crystal  space group  functional  G-modulus [GPa]  Young's modulus of elasticity [GPa]  Poisson's ratio ν  ρ [g/cm3]  bulk modulus −V(∂P/∂V) [GPa]  Ranganathan–Ostoja-Starzewski anisotropy index
hexagonal Mg7In4  P-6m2, #187  r²SCAN  23.2  59.5  0.28  4.06  44.9  0.18
Ti2Ni2Zn3  R-3m  r²SCAN  44.9  121  0.35  7.06  132  1.5
cubic CrAl10  Fd-3m, #227  r²SCAN  48.3  123  0.27  2.94  90.0  0.46
Zn2Si2As3P  C2  r²SCAN  51.3  127  0.24  4.42  80.9  0.49
orthorhombic CaMgO2  Pmmn, #59  r²SCAN  92.7  226  0.22  3.46  135  0.06
tetragonal Pd5InAl4  P4/mmm, #123  r²SCAN  53.9  145  0.35  8.44  159  0.83
Ti2CF2  P-3m1  r2SCAN+rVV10  54.2  135  0.24  4.36  64.2  2.6
SrY3Rh8  R3m  r²SCAN  58.2  155  0.33  9.12  153  0.29